{"formula": "CrHfMo₃Zr", "sg": "R3m, No. 160", "xc": "HISS", "theoretical energy band gap [eV]": 0.00}
{"formula": "K₂O₄RbRe", "sg": "I4̄, No. 82", "case": "-0.8% biaxial strain in the (001) plane", "xc": "LC-ωPBE", "theoretical energy band gap [eV]": 9.19}
{"formula": "HfO₄Ti", "sg": "P2₁/m, No. 11", "xc": "HSE06", "theoretical energy band gap [eV]": 5.23, "expt.": "HfO4Ti (orthorhombic, Pbcn): optical gap = 3.42 eV (film, as deposited, indirect allowed transition, XPS Hf:Ti 0.48:0.52, optical absorption)"}
{"formula": "CuGeSb", "sg": "P2₁3, No. 198", "xc": "LAK", "theoretical energy band gap [eV]": 0.00}
{"formula": "BaGa", "sg": "R-3m", "case": "+1.5% uniaxial strain along [11-20]", "xc": "PBEsol", "theoretical energy band gap [eV]": 0.00}
{"formula": "Zr3CoNi2Ga3", "sg": "P-62m", "xc": "BEEF-vdW", "theoretical energy band gap [eV]": 0.00}
{"formula": "AsBr₄La₄P", "sg": "C2/m, No. 12", "xc": "LDA", "theoretical energy band gap [eV]": 0.00}
{"formula": "SnIn2GeN4", "sg": "I-42m", "xc": "r2SCAN", "theoretical energy band gap [eV]": 0.00}
{"formula": "AlBN2", "sg": "Cm", "xc": "HSE06", "theoretical energy band gap [eV]": 3.59}
{"formula": "ScCuSSe", "sg": "P3m1", "xc": "MS1", "theoretical energy band gap [eV]": 1.04}
{"formula": "NiSi₄TiZr₂", "sg": "Pm, No. 6", "xc": "r2SCAN", "theoretical energy band gap [eV]": 0.00}
{"formula": "AtCaHO", "sg": "C2/m, No. 12", "xc": "HSE06", "theoretical energy band gap [eV]": 3.34}
{"formula": "Al₂CdGeN₄", "sg": "I4̄2m, No. 121", "xc": "HSE06", "theoretical energy band gap [eV]": 3.41}
{"formula": "CaSrTe₂", "sg": "P4/mmm, No. 123", "xc": "GLLB-SC", "theoretical energy band gap [eV]": 3.36}
{"formula": "LiS₂Y", "sg": "P4/mmm, No. 123", "xc": "HSE06", "theoretical energy band gap [eV]": 1.25}
{"formula": "Al₅P₄Sb", "sg": "I4̄, No. 82", "xc": "TPSS", "theoretical energy band gap [eV]": 1.48}
{"formula": "Al₃N₈Sc₅", "sg": "Pmmm, No. 47", "xc": "evGW@r2SCAN", "theoretical energy band gap [eV]": 1.65}
{"formula": "BaMgS2", "sg": "Cmcm", "xc": "evGW0@r2SCAN", "theoretical energy band gap [eV]": 3.86}
{"formula": "N₂NbTa", "sg": "P31m, No. 157", "xc": "HSE06", "theoretical energy band gap [eV]": 0.00}
{"formula": "AlO₃Pb", "sg": "P3̄1m, No. 162", "xc": "LAK", "theoretical energy band gap [eV]": 0.61}
{"formula": "BeHg6Te7", "sg": "R3m", "xc": "HSE06", "theoretical energy band gap [eV]": 0.18}
{"formula": "B₆Ge", "sg": "R3̄m, No. 166", "xc": "HSE06", "theoretical energy band gap [eV]": 0.00}
{"formula": "Ag₃Cu₅", "sg": "Amm2, No. 38", "xc": "M11-L", "theoretical energy band gap [eV]": 0.00}
{"formula": "HfS", "sg": "I41md", "case": "-1% biaxial strain in the (001) plane", "xc": "HSE06", "theoretical energy band gap [eV]": 0.24}
{"formula": "AgAs₄Ba₃Li₃Sr", "sg": "Cm, No. 8", "xc": "optB88-vdW", "theoretical energy band gap [eV]": 0.71}
{"formula": "Si₉Sn", "sg": "I4̄, No. 82", "xc": "MS1", "theoretical energy band gap [eV]": 1.12}
{"formula": "TiZr₅", "sg": "C2/m, No. 12", "xc": "r2SCAN-L", "theoretical energy band gap [eV]": 0.00}
{"formula": "Cu₂GeS₂Se₂Sr", "sg": "C2, No. 5", "xc": "HSE06", "theoretical energy band gap [eV]": 1.99}
{"formula": "As₃Ge₂Sn", "sg": "Cm, No. 8", "xc": "r2SCAN+rVV10", "theoretical energy band gap [eV]": 0.44}
{"formula": "CaLiP", "sg": "P6̄2m, No. 189", "xc": "HSE06", "theoretical energy band gap [eV]": 2.19}
{"formula": "Ca₄MgTe₅", "sg": "Immm, No. 71", "case": "-1% biaxial strain in the (001) plane", "xc": "HSE06", "theoretical energy band gap [eV]": 2.35}
{"formula": "Cu₂LaLuO₂Se₂", "sg": "P4mm, No. 99", "xc": "DSH+SOC", "theoretical energy band gap [eV]": 2.51}